Computed values

With PBEsol ΔSCF on r2SCAN+rVV10 geometries, we obtain for a surface Ru atom (bonded to 9 Ru, and to C and Al of the adsorbate; 0.1 Å above the adsorbate-free surface's top heavy atom; one of 2 alike) beside the adsorbed product of the step AlMe3 → AlMe2* + Me* on pristine ruthenium (0001) substrate (areal coverage of 0.99 per square nanometer) (remark: its lab check passed, but had no case like this; the product may have lower forms) a core-level Ru 3d5/2 binding energy (from the Fermi level, calibrated to one measured line) of 279.74 eV and a core-level Ru 3d5/2 binding-energy shift (relative to the substrate's own line) of -0.25 eV.